With r²SCAN, we obtain for a neutral lead-on-cadmium antisite (Pb_{Cd}) in Na2CdPb in No. 216 (32-atom supercell, referenced to the pure elements) (remark: doubtful: it includes the strain energy of another functional's geometry) a ΔEf of 0.45 eV.

Calculations on a neutral vacant tellurium site (Va_{Te}) (site 2 of 2) in ordered WS0.5Se0.5Te in No. 156 (24-atom supercell, referenced to the pure elements) with rev-vdW-DF2 yield a ΔEf of 1.88 eV.

Calculations on neutral interstitial boron (B_{i}) in ordered Hf0.5Ti0.5Ge0.5Si1.5 in No. 5 (36-atom supercell, referenced to the pure elements) with PET-OMat-S (machine-learned potential) yield a ΔEf of 0.97 eV.

Calculations on a neutral W vacancy in TaWS2Se2 in P3m1 (24-atom cell, from the pure elements) with PET-MAD-S 1.6 (machine-learned potential) (remark: doubtful: it includes the strain energy of another functional's geometry) yield a ΔEf of 4.55 eV.

Calculations on a neutral vacant carbon site (Va_{C}) (next to 4 Si) in WSiC2 in No. 156 ((0001) biaxial strain ε = -0.5% (indexed on the ordered crystal's axes), 32 atoms per cell, elemental reference states) with GGA-PBEsol yield a ΔEf of 2.12 eV.

Calculations on a neutral vacant gallium site (Va_{Ga}) in a sheet of GaSe (selenium-rich, 36 atoms/cell) with PET-OMat-S (machine-learned potential) yield a ΔEf of 1.10 eV.

With SevenNet-l3i5 (machine-learned potential), we obtain for a neutral Zn interstitial in MgCd3Zn4O8 in P3m1 (32-atom cell, from the pure elements) a ΔEf of 1.77 eV.

With PET-OMat-S (machine-learned potential), we obtain for a neutral vacant ruthenium site (Va_{Ru}) (site 1 of 2) in Ru4Ge3C in No. 146 (32-atom supercell, referenced to the pure elements) a ΔEf of 0.82 eV.

Calculations on a neutral vacant germanium site (Va_{Ge}) in Si2CGe in No. 160 (28-atom supercell, referenced to the pure elements) with PET-OMAD-S (machine-learned potential) yield a ΔEf of -0.78 eV.

Calculations on a neutral vacant oxygen site (Va_{O}) (3-fold site) in ordered In0.5Al1.5O3 in No. 146 (40-atom supercell, referenced to the pure elements) with SevenNet-0 (machine-learned potential) yield a ΔEf of 6.43 eV.

With PET-OMat-S+D3(BJ) (machine-learned potential), we obtain for neutral interstitial lithium (Li_{i}) in ZrPtSi in No. 216 (24-atom supercell, referenced to the pure elements) a ΔEf of -0.32 eV.

With GGA-PBE, we obtain for a neutral vacant titanium site (Va_{Ti}) (next to 3 C and 3 N) in Ti4CN3 in No. 166 (32-atom supercell, referenced to the pure elements) a ΔEf of 5.36 eV.